Simulation summary

* thermal ALD cycle WCl$_6$ / purge / H$_2$ / purge for W on W(110), doses: 10 Pa for 2 s then 100 Pa for 10 s, with 5 s purges: a mean-field microkinetic model on rev-vdW-DF2 (worse than guessing on published processes) (remark: this model missed its lab check; depends on steps whose barriers are unknown; by-products leave only because the model's crowding weakens their binding; self-limited growth) net GPC (W, 400 °C) 0.65 atoms/nm²
* hydroxylated (111) surface of bixbyite Y$_2$O$_3$ with 3.1 bridging OH groups per nm², following adsorption of 2.1 HCl per nm², removal of one surface atom as YCl3(g), 1.94 nm² supercell: r²SCAN+rVV10 (remark: not checked against measurements; a rebuilt layer, which a real surface needn't reach; an upper bound) ΔE$_{rem}$ (minimum over sites found, any ligands supplied by the surface) 8.88 eV
* beta-silicon nitride, Va$_{\mathrm{Si}}$-H$_{\mathrm{i}}$, total magnetic moment 0 μB for q = -1 and 1 μB for q = -2, metastable configuration at q = -1: DD-r²SCAN (remark: a lower electronic state was found; one charge is never the lowest (negative U)) configuration coordinate displacement ΔQ for the -1/-2 transition 0.76 amu^½ Å, maximum atomic displacement between charge states -1 and -2 0.09 Å
* a-InZnO (In:Zn = 5:1), In atom (bonded to 5 O; 3.69 Å from the defect) at an O vacancy holding one H (charge +1; as H on metal; the missing O was bonded to 3 In; nearest metals In at 1.9 Å, In at 2.0 Å, In at 2.1 Å, In at 3.6 Å and In at 3.7 Å): r2SCAN (remark: such values missed their lab check, which had only other elements; a learned potential made the glass) C_Q(¹¹⁵In) 235 MHz, EFG asymmetry parameter η 0.33
* the gas-phase abstraction Rh(EtCp)(CO)2 + O → Rh(cyclo[C(CHCH3)CHCHCHCH])(CO)2 + OH: ωB97M-V//ωB97X-D3(BJ) (remark: this method missed its lab check on transition metals' reaction enthalpies) Δ$_r$H(298 K) -60.3 kJ mol⁻¹, free enthalpy of reaction Δ$_r$G at 100 °C and 1 bar -72.4 kJ mol⁻¹, free enthalpy of reaction Δ$_r$G at 200 °C and 1 bar -75.7 kJ mol⁻¹, free enthalpy of reaction Δ$_r$G at 300 °C and 1 bar -79.1 kJ mol⁻¹, free enthalpy of reaction Δ$_r$G at 400 °C and 1 bar -82.5 kJ mol⁻¹
* penetration of atomic nitrogen into the silicon-terminated (021) surface of ZrSi$_2$, axes c < a < b, the most weakly bound atom of an adsorbed layer of 9.8 N atoms/nm² (6 per cell), with the others left on the surface, from its most stable site up to 2.58 Å deep to that 2.58 to 5.16 Å deep: RPBE on rescaled rev-vdW-DF2 geometries (remark: not checked against measurements; the layer reconstructs the surface, and other reconstructions may be lower; metastable, as a structure with one of the layer's atoms under the surface lies lower) overall classical barrier height (ZPE excluded) 2.25 eV
* Pd(111) with 1.0 Cl/nm² on the terrace, etch step *PdCl + *Cl → PdCl2(g) (the Pd is an adatom, and takes Cl from the terrace), 1.05 nm² supercell: rev-vdW-DF2//r²SCAN+rVV10 (remark: not checked against measurements; a higher saddle may lie on the way; its electronic state is in doubt; the open-shell product is less sure) overall barrier including desorption (largest rise from any state to a later one) 3.80 eV
* aqueous Cd(OH)(H$_2$O)$_2$-SeH + HF reaction (Cd–Se cleavage, CdSe cluster model), 3 additional explicit water molecules, 1 M etchant, pathway in which the metal first binds the incoming group: LC-ωPBE-D3(BJ)/SMD//B3LYP-D4 (remark: this method missed its lab check; includes the metal's uptake of water; the metal may hold too few waters) complexation free energy at 25 °C (reactant complex minus separated reactants) -41.3 kJ mol⁻¹, G$_{rel}$ of the 1st TS (forming Cd–F bond, 25 °C, zero at separated reactants) -28.0 kJ mol⁻¹, G$_{rel}$ of the intermediate after coordination of a new non-water ligand to the metal and before bond cleavage (25 °C, reference: separated reactants) -41.2 kJ mol⁻¹, Gibbs energy of TS II relative to the separated reactants, Cd–O bond formation and Cd–Se bond cleavage, 25 °C 23.8 kJ mol⁻¹, ΔG of the product complex vs. separated reactants (25 °C) 8.5 kJ mol⁻¹